formula, symmetry, case, method, remark, result
AlN (aluminium nitride), "P63mc, No. 186", "B4 structure, fully relaxed (pure) shear in the (0001)[2-1-10] system", r2SCAN, on a coarse k-mesh that may miss the band edges, E_g at the highest stress reached with r2SCAN 3.97 eV
H-covered Si(001)-2×1, -, "reaction GeH3SiH3(g) + H* → GeH3* + SiH4(g) (exchange with a surface group; the molecule's Ge atom gives one of its own H atoms to the leaving group, and takes the surface's) at a surface Ge atom next to Ge, 2.36 nm² cell", transition-state theory on rev-vdW-DF2//r2SCAN+rVV10, not checked against measurements, "base-10 logarithm of the forward reaction rate (s⁻¹ per vacant site) for the gaseous reactant at 1 Torr and 400 °C -6.1; base-10 logarithm of the forward reaction rate (s⁻¹ per vacant site) for the gaseous reactant at 1 Torr and 600 °C -4.0; base-10 logarithm of the forward reaction rate (s⁻¹ per vacant site) for the gaseous reactant at 1 Torr and 800 °C -2.6; base-10 logarithm of the forward reaction rate (s⁻¹ per vacant site) for the gaseous reactant at 1 Torr and 1000 °C -1.7; log10 k for the surface reaction of the adsorbed reactant (k in s⁻¹, 400 °C) 2.7; log10 k for the surface reaction of the adsorbed reactant (k in s⁻¹, 600 °C) 5.2"
gas-phase reaction Y(OiPr)3 → YH(OiPr)2 + Me2CO, -, -, ωB97M(2)//PBE0-D3(BJ), not checked against measurements, reaction enthalpy at 298 K 229.3 kJ mol⁻¹
NH occupying one Se site in an unsupported 1T-phase PtSe2 monolayer, -, -, r2SCAN+rVV10, not checked against measurements, "formation energy when neutral (from N2 gas, H2 gas and solid Se) 1.27 eV"
amorphous Ga-Zn oxide (Ga:Zn = 1:1), -, "Ga atom (bonded to 4 O; 3.96 Å from the defect) at interstitial H (charge +1; as a hydroxyl; nearest metals Ga at 2.4 Å, Ga at 2.4 Å, Ga at 2.9 Å, Ga at 3.1 Å and Ga at 3.7 Å)", LAK on r2SCAN geometries, such values missed their lab check; a learned potential made the glass, ⁷¹Ga quadrupolar coupling constant C_Q 13.5 MHz
single gas-phase pair of neutral Sb and Xe atoms, -, in the lowest electronic state located, scalar-relativistic r2SCAN, -, energy of the second-lowest electron configuration found relative to the lowest at r = 2.8 Å 0.14 eV; energy of the second-lowest electron configuration found relative to the lowest at r = 3 Å 0.61 eV
reaction W(CO)2(N2)(g) + e⁻ → W(CO)(N2)⁻(g) + CO⁺(g) + e⁻, -, -, PBE0-D3(BJ)//ωB97X-D3(BJ), not checked against measurements, thermodynamic threshold (T = 0 K) 15.26 eV
amorphous In2O3, -, "O atom (bonded to 4 In at 2.08 to 2.23 Å), defect-free, quenched sample 1", HSE06 on r2SCAN geometries, such values missed their lab check; a learned potential made the glass, electric quadrupole coupling constant C_Q of the O-17 nucleus -2.99 MHz
HfO2, Pca21, "Si on Hf's site next to a vacancy of O, in its lowest form at each charge", r2SCAN, the supercell may bias an open shell's anisotropy; not checked against measurements, "lowest principal value of the force dipole tensor at defect charge q = +1, Fermi level at the top of the valence band (positive when it dilates the crystal) -23.9 eV; intermediate principal value of the elastic dipole tensor (positive = expansive) for charge state +1, Fermi level at the VBM -14.2 eV; largest principal elastic dipole component, q = +1, Fermi level referenced to and set at the VBM (positive sign for lattice dilation) -2.8 eV"
amorphous AlOF, -, "reaction AlCl2* + F* + HCl(g) → AlCl3* + HF(g) at a top Al atom (originally bonded to 4 F and 2 O), in a rebuilt form of the surface, 1.39 nm² cell", rev-vdW-DF2//r2SCAN+rVV10, not checked against measurements; a state may be metastable; one site of one small amorphous model, reaction energy of the ligand's uptake 0.79 eV
"Si(100)-p(2×2) (clean, buckled dimers)", -, "C atom (bonded to 3 H and C; one of 4 alike) of intact adsorbed SiH3(NiPr2), at a coverage of 0.85/nm²", r2SCAN+rVV10, "at best metastable, as a reacted form is lower", C–H bond length 1.09 angstrom; d_C-C 1.53 angstrom; z coordinate relative to the highest non-hydrogen atom of the slab without adsorbate 2.7 angstrom
amorphous In-Ga-Zn-O (In:Ga:Zn = 2:1:1), -, "O atom (bonded to 2 Ga and 2 Zn at 1.91 to 2.13 Å), defect-free, melt-quenched sample 2", HSE06 on r2SCAN geometries, "such values missed their lab check; a learned potential made the glass; the sign means little, as η is near 1", electric quadrupole coupling constant C_Q of the O-17 nucleus -2.59 MHz